With r²SCAN+U, we obtain for Br6In2U (P21/c, No. 14) a bromine 4p occupation number per atom of 5.3 and a DOS-weighted average of E − E_VBM over occupied Br 4p states of -2.07 eV.